ωB97M-V//r2SCAN+rVV10 predicts that AlCl3 on amorphous SiO2 (4.1 F per nm²) (not dissociated, surface concentration 0.69E14 cm-2) (remark: not checked against measurements; one small patch, and a learned potential made the glass; counts from the monomer, though the vapour can be largely dimers; the surface is metastable, as it has a lower form) has an adsorption energy E_ads (negative = exothermic) of -0.89 eV.